Computed values

formula & symmetry & system & theory & remark & result \\
\hline
alpha-Al2O3 & R-3c & C on Al's site next to a vacancy of Al, charge -1, spin 1/2, about C1 symmetry, nucleus: Al with 6 O at 1.83 to 1.98 Å, 1.93 Å from the atom with the most spin & DD-PBE0 on HSE06 geometries & - & e²qQ/h of ²⁷Al 7.19 MHz; local spin population from Voronoi analysis -0.005 electrons \\
gallium arsenide (GaAs) & F$\bar{4}$3m & S on As's site at the As core of the perfect 60° dislocation, Burgers vector 1/2⟨110⟩, line along ⟨110⟩, glide plane (111), core structure: glide set, with a 5/7 ring and a single period, one defect per 16.0 Å of line & r²SCAN & - & shortest interatomic distance to S at the core in charge state +1 2.37 Å; q_Löwdin(S) at the dislocation core, defect charge q = +1 -0.08 e; lowest-energy site to core center distance (q = +1) 3.8 Å; excess Voronoi volume of its most stable site in the clean dislocation core, for charge state +1 -7.4 % \\
clean InN (10$\bar{1}$0) & - & reaction Ge (adatom) + In (top layer) → Ge (top layer) + In (adatom) (an adatom's exchange into the top layer), 1.61 nm² cell & r²SCAN+rVV10 & - & Bader charge of the reacting Ge atom at the transition state 0.84 e; Bader charge of the reacting In atom at the transition state 0.75 e \\
a-InGaZnO (In:Ga:Zn = 1:3:6) & - & Ga atom (bonded to 4 O; 3.02 Å from the defect) at an O vacancy (charge +2; the missing O was bonded to 1 In and 3 Zn; nearest metals Zn at 2.2 Å, In at 2.4 Å, Zn at 2.8 Å, Ga at 3.0 Å and Zn at 3.0 Å) & r²SCAN & not checked against measurements; a learned potential made the glass; without the cell's charged background, about 0.2 eV higher per unit of positive charge; with the core hole its sign may differ & initial-state Ga 1s core-level shift (CLS) from the mean Ga binding energy in the defect-free film -0.12 eV; Ga 1s binding energy shift in the initial-state approximation, relative to the same atom without the defect -0.11 eV \\
gas-phase dissociative electron attachment e⁻ + CF3COMe → CF3CO + CH3⁻ & - & parent molecule: 1,1,1-trifluoroacetone & B2GP-PLYP-D3(BJ)//ωB97X-D3(BJ) & not checked against measurements & reaction threshold energy from thermochemistry at 0 K 3.75 eV \\
the reaction cyclo[CH(SiI2)CHCHCHCH]* → cyclo[CH(SiI)CHCHCHCH]* + I* on Si-terminated IrSi(011) (axes b < a < c) & - & - & optB88-vdW//rev-vdW-DF2 & not checked against measurements & reaction energy relative to isolated adsorbed species, without coadsorbate interactions -0.01 eV \\
Si substituting for Al at the coincidence interface of Al-terminated θ-CuAl2(001) with TiN(001) & - & one solute atom per 0.72 nm², matched at 1:4 surface cells, rotated by 0°, TiN strained by 0.3% and 0.3% & r²SCAN & not checked against measurements; an idealized interface, with no sites tried inside the TiN; the solute relaxes over 1 Å off that site & minimum segregation energy over all sites, relative to a substitutional site in bulk CuAl$_2$ (negative if bound) -0.01 eV \\
first saddle point on the pathway for aqueous-phase Si–N cleavage by HF in a SiF$_3$–N(SiH$_3$)$_2$ cluster representing silicon nitride & - & 3 further explicit waters, etchant at 1 mol/L, associative path; at this point: Si-F forms and 2 H transfers & B3LYP-D4/C-PCM & - & Si–N distance to the leaving group 1.685 Å; magnitude of the imaginary frequency ν‡ 180 1/cm; length of the forming Si–F bond 2.387 Å; ∠(forming bond, bond to LG) 82 ° \\
CH$_3$C(CH)(CH$_3$)NH$_2$* dissociation to CH$_3$C(C)(CH$_3$)NH$_2$* + H* at the (0001) surface of ruthenium & - & - & r²SCAN+rVV10//rev-vdW-DF2 & the same calculation in rev-vdW-DF2 missed its lab check & E$_a$ from the adsorbed reactant 0.22 eV \\
SnO2 (P42/mnm) with Br on 2.08% of the O sites (1.1×10²¹ cm⁻³) & - & periodic array of neutral dopants, at the undoped r2SCAN lattice, site symmetry m, no spin-orbit coupling & TASK on r²SCAN geometries & not checked against measurements; another form is close in energy, and other methods may prefer it & Fermi level position above the CBM 1.210 eV \\
amorphous InGaZnO4 of low density (4.75 g/cm³) & - & O atom (bonded to 3 In; 3.84 Å from the defect) at interstitial H (charge +1; as a hydroxyl; nearest metals Ga at 2.6 Å, In at 2.8 Å, Ga at 2.9 Å, Zn at 3.0 Å and Zn at 3.4 Å) & HSE06 on r²SCAN geometries & such values missed their lab check; a learned potential made the glass & ¹⁷O quadrupolar coupling constant C_Q 5.78 MHz \\
polar orthorhombic (Pca21) Hf0.5Zr0.5O2 with Ce on 12.5% of the cation sites & - & stress-free, one quasi-random Hf14Zr14Ce4O64 cell & r²SCAN+rVV10 & - & effective coordination of O atoms 3.4; average bond length of O 2.153 Å \\
tetragonal (P42/nmc) ZrO2 with Nb on 12.5% of the cation sites and compensating vacancies on 3.12% of the cation sites & - & stress-free, one quasi-random Zr27Nb4O64 cell & r²SCAN+rVV10 & not checked against measurements; the tetragonal cell is distorted, and is tetragonal only on average & mean electronic dielectric constant 5.20 \\
Fd-3m Si_(1−x)Te_x with x = 1.85% (9.2×10²⁰ substitutional Te atoms per cm³) & - & periodic array of neutral dopants, at the undoped r2SCAN lattice, no spin-orbit coupling & TASK on r²SCAN geometries & not checked against measurements & E$_F$ − E$_C$ (undoped host with the same number of electrons in jellium) 0.396 eV \\
4H-SiC(0001), with one OH on each top Si atom & - & reaction O-H* + Hf(NMe2)4 → O-Hf(NMe2)3* + HNMe2 (first ligand exchange), 0.98 nm² cell & HSE06-D3(BJ)//r²SCAN+rVV10 & r2SCAN+rVV10 missed its lab check on barriers; a barrierless path may exist; a lower path may exist; includes a rearrangement after desorption; on the hexagonally stacked one of this polytype's two terraces & max(E$_j$ − E$_i$) over all states i and later states j of the reaction path, including the desorbed state 0.20 eV \\
dysprosium-doped GaN, hexagonal BN-like polymorph with planarity enforced, 16.7% cation-site doping & - & stress-free, one quasi-random Ga40Dy8N48 cell & r²SCAN+rVV10 & - & effective coordination of Ga atoms 3.6; average bond length of Ga 1.961 Å; effective coordination of Dy atoms 4.6; average bond length of Dy 2.245 Å; effective coordination of N atoms 3.4; average bond length of N 1.985 Å \\